First-principles data

Task: estimate the PET-OMAD-S (machine-learned potential) result for Ta$_2$W$_9$Mo (space group P$\bar{3}$m1) ((11$\bar{2}$0) in-plane biaxial strain of +0.8%).
Answer: energy relative to the unstrained cell 2.647 meV/atom and mean in-plane stress, positive in tension 3.256 GPa

Task: estimate the v2-sregTM result for XeC$_2$O$_4$F$_2$ (space group C2/m) (at 1.5 gigapascals) (remark: doubtful).
Answer: hole mass (harmonic mean over directions) 3.683 m_e

Task: estimate the optB88-vdW result for AuIF6 (space group Fm-3m) (remark: without LO-TO splitting).
Answer: top optical phonon 425 cm-1

Q: What does PET-OMat-S (machine-learned potential) give for LaCuAg$_3$Si$_2$ (space group Amm2) ((001) in-plane biaxial strain of -3%)?
A: The volume is 18.0 Å³/atom.

Task: estimate the PBEsol result for FePd2Ni5 (space group I4/mmm) (at 1.5 GPa).
Answer: density of states within about 0.2 eV of the Fermi level 0.926 states/eV per atom, spin polarisation near the Fermi level -56.87 % and largest spin moment on one atom 2.814 μB

Task: estimate the HSE06 result for Sn$_6$C$_5$Si$_5$ (space group P3m1) (remark: doubtful: it includes the strain energy of another functional's geometry).
Answer: energy of formation 0.71 eV/atom

Q: What does HSE06 give for WRu$_8$ (space group I4/mmm) (shear strain of +4.5% between the [001] and [110] directions)?
A: The computed band gap is 0.00 eV.

Task: estimate the HSE06 result for Ta3NbRu2 (space group C2/m) (remark: doubtful: it includes the strain energy of another functional's geometry).
Answer: energy of formation -0.40 eV/atom